{"formula": "tetragonal CdZnS2", "sg": "P-4m2", "xc": "r²SCAN", "volume per atom [Å^3/atom]": 22.3}